Computed values

HfMoPt<sub>4</sub> (Pmmm, #47)
functional: DFT-HSE06
DOS within ~0.2 eV of E<sub>F</sub>: 0.395 states/eV per atom

Mo2Si3C5 (R3m)
functional: r2SCAN+SOC
DOS within ~0.2 eV of E<sub>F</sub>: 0.358 states/eV per atom

ZrPtIn (P6<sub>3</sub>/mmc, #194)
functional: HISS
DOS within ~0.2 eV of E<sub>F</sub>: 0.323 states/eV per atom

Pt3Cu (I4/mmm)
functional: MGGAC
DOS within ~0.2 eV of E<sub>F</sub>: 1.166 states/eV per atom
avg. Fermi velocity v<sub>F</sub>: 2.778 10⁵ m/s

RuSn<sub>2</sub> (I4/mcm, #140), under biaxial strain of -1% in the (110) plane
functional: DFT-HSE06
DOS within ~0.2 eV of E<sub>F</sub>: 0.459 states/eV per atom
energy difference ΔE with respect to the unstrained lattice: 3.438 meV/atom
average in-plane stress (σ<sub>xx</sub> + σ<sub>yy</sub>)/2 (tensile > 0): -2.841 GPa

Pb<sub>2</sub>HgSeTe<sub>2</sub> (Imm2, #44)
functional: r2SCAN+rVV10
DOS within ~0.2 eV of E<sub>F</sub>: 0.286 states/eV per atom

ordered Ta<sub>1.5</sub>Nb<sub>0.5</sub>Cr (P4/mmm, #123)
functional: DFT (LDA)
DOS within ~0.2 eV of E<sub>F</sub>: 1.002 states/eV per atom

211 MAX phase V<sub>2</sub>AlC, under biaxial strain of -1.5% in the (10-10) plane
functional: optPBE-vdW
DOS within ~0.2 eV of E<sub>F</sub>: 0.578 states/eV per atom
energy difference ΔE with respect to the unstrained lattice: 6.513 meV/atom
average in-plane stress (σ<sub>xx</sub> + σ<sub>yy</sub>)/2 (tensile > 0): -5.817 GPa